Calculated properties

compound  space group  case  method  remark  result  expt.
Al1 Pu3  P4mm, No. 99  -  r2SCAN  -  D(E) averaged from about 0.4 eV below to about 0.4 eV above EF 1.347 states/eV per atom; maximum site-projected spin moment 4.462 Bohr magnetons  -
As1 Hf2  P-62m, No. 189  -  HSE06  -  calculated bandgap energy 0.00 eV  -
Mg2Ga2S5  P-3m1  sheet, 1 layer  r2SCAN+rVV10  -  harmonic mean of the directional hole effective masses 0.594 m_0  -
Cd1 O1  -  (101) film, t ≈ 10 Å, outermost Cd atoms replaced with Hg  HSE06  -  VBM depth below vacuum 6.72 eV  -
Al1 O4 V1  F-43m, No. 216  -  PBEsol  -  a-axis lattice constant 7.964 angstrom  -
Ge3 Ru1 Sr1  P63/mmc, No. 194  neutral germanium interstitial, supercell size: 30 atoms  optB88-vdW  doubtful: the average over energy may be far from the value at the Fermi level itself, and can even change the other way  D(E) averaged from about 0.4 eV below to about 0.4 eV above EF 0.274 states/eV per atom  -
Mg1 Si1 Sr1  Pnma, No. 62  (100) slab, 7.7 Å thick layer  LDA  -  VBM depth below vacuum 3.54 eV  -
2H-BaNiO3  P63/mmc, No. 194  cadmium substitutional on nickel, substitution level 1/6  HSE06  -  substitution energy 4.13 eV  -
Ge1 Ni14 V1  P4/mmm, No. 123  neutral nickel monovacancy (site 3 of 5), 32-atom supercell, referenced to the pure elements  r2SCAN+rVV10  doubtful  formation enthalpy 1.89 eV  -
W2NiB2  Immm  (010) surface, 6.8 Å film  PBEsol  doubtful  D(E) averaged from about 0.2 eV below to about 0.2 eV above EF 0.344 states/eV per atom  -
As1 Ga4 In3 Sb6  P1, No. 1  neutral indium monovacancy (site 2 of 3), 28-atom supercell, referenced to the pure elements  LDA  doubtful: it includes the strain energy of another functional's geometry  formation enthalpy 2.66 eV  -
Rb2TiBr4Cl2  I4/mmm  -  HSE06  -  crystal density 3.464 g/cm3; mean nearest-neighbour distance 2.716 angstrom; a-axis lattice constant 7.517 angstrom; lattice parameter c 10.34 angstrom; average distance from Br to the nearest atom 2.518 angstrom; average distance from Cl to the nearest atom 2.317 angstrom  -
In2 O5 V1  Cmcm, No. 63  (001) slab, 15.4 Å thick layer  r2SCAN  -  surface energy σ 0.79 J/m2  -
Cd1 Rb2 Sn1 Te4  I-42m, No. 121  (100) slab, 13.1 Å thick layer  PET-OMAD-S (machine-learned potential)  -  surface energy σ 0.17 J/m2  -
In1 Ir2 Sc1  P4/mmm, No. 123  neutral scandium monovacancy, supercell size: 32 atoms  r2SCAN  -  D(E) averaged from about 0.4 eV below to about 0.4 eV above EF 0.381 states/eV per atom  -
C1 Hf2 N3 Nb2  P2/m, No. 10  -  r2SCAN  -  D(E) averaged from about 0.2 eV below to about 0.2 eV above EF 0.380 states/eV per atom  -
Cd1 Sb1 Tl1  Pnma, No. 62  (010) slab, 4.9 Å thick layer  HSE06  -  VBM depth below vacuum 4.07 eV  -
β-SrCN2  R-3m  (10-10) surface, 5.7 Å film  HSE06  -  EA 2.77 eV  -
Cr8 V1  I4/mmm, No. 139  (100) slab, 12.7 Å thick layer  r2SCAN  doubtful: a missing or small moment may come from starting with too little spin, or none  vacuum work function 4.33 eV  -
Ca2 O4 Sn1  Pbam, No. 55  manganese substitutional on calcium, substitution level 1/8  PBEsol+SOC  -  net spin magnetic moment per cell 5 Bohr magnetons; maximum site-projected spin moment 4.438 Bohr magnetons; largest single-atom μ_orb (magnitude) 0.000 Bohr magnetons  -
Ag1 Ga1 S2  Pmn21, No. 31  (100) slab, 7.8 Å thick layer  HSE06  -  calculated smallest direct gap 2.757 eV  bulk Ag1 Ga1 S2 (chalcopyrite, I-42d): band gap = 2.64 eV
Ba2 Ir1 Lu1 O6  Fm-3m, No. 225  neutral lutetium on the barium site, supercell size: 30 atoms  HSE06  -  net spin magnetic moment per cell 5 Bohr magnetons; maximum site-projected spin moment 0.995 Bohr magnetons  -
Mn3 Ni2  P4/mmm, No. 123  (110) slab, 7.8 Å thick layer  PBEsol  doubtful  surface energy σ 2.23 J/m2  -
Ag1 Pd1 Zr1  P63/mmc, No. 194  (11-20) slab, 9.4 Å thick layer  HSE06  doubtful: it includes the strain energy of another functional's geometry  surface energy σ 1.44 J/m2  -